formula; symmetry; functional; result
monoclinic Au4La3Ni2; C2/m, #12; r2SCAN meta-GGA; "colour CIELAB (L*) 77; colour CIELAB (a*) 0.00; colour CIELAB (b*) 0.00; colour CIELAB (C*) 0.00"
4H-SiC; P63mc; r2SCAN meta-GGA; "mean Bader charge (Si) 2.88 e; mean Bader charge (C) -2.88 e"
orthorhombic Ca5O14Te3; Cmce, #64; r2SCAN meta-GGA; "bulk over shear modulus 1.69; longitudinal sound speed 6.98 km/s; transverse sound speed 4.02 km/s; mean sound speed 4.46 km/s; Debye temperature 566 K; minimum lattice thermal conductivity 1.5 W/(m K)"
monoclinic Ge12Pt19; C2, #5; r2SCAN meta-GGA; "states at the Fermi level per eV per atom of its element (Pt 5d) 0.24; states at the Fermi level per eV per atom of its element (Ge 4s) 0.063; states at the Fermi level per eV per atom of its element (Ge 4p) 0.23"